Compound  Space group  System  Functional  Remark  Result
Nb$_6$MoRu  #139  (100) slab, d$_{slab}$ = 6.8 Å  DFT (r2SCAN)  -  average nearest-neighbor distance 2.732 Å; z$_{max}$ − z$_{min}$ of the slab's atomic positions 4.636 Å; minimum interatomic distance 2.618 Å
Al$_3$PAs$_2$  #119  neutral phosphorus interstitial ($\mathrm{P_{i}}$), 30 atoms per supercell  DFT (r2SCAN)  -  strong-absorption edge at α = 10 × 10⁴ cm⁻¹ 2.709 eV; R(589 nm) 29.71 %; index of refraction at 589 nm 3.380; k at 589 nm 0.226; index of refraction at 193 nm 1.551; k at 193 nm 2.843
SrBeAsH  #129  neutral hydrogen interstitial ($\mathrm{H_{i}}$), 32-site supercell, all Δμ = 0 relative to the elemental phases  BEEF-vdW  doubtful: it includes the strain energy of another functional's geometry  formation enthalpy 1.8 eV
SrRuIrGa$_2$  #119  (100) slab, d$_{slab}$ = 10.6 Å  r2SCAN+SOC  -  work function φ 3.9 eV